crystal & case & theory & remark & energy relative to 1 perovskite CaSnO3 + 1 rock-salt CaO [meV per formula unit] \\
\hline
Ruddlesden-Popper-type Ca$_{2}$SnO$_{4}$ & at zero stress & DFT-PBEsol & not checked against measurements & 75.2 \\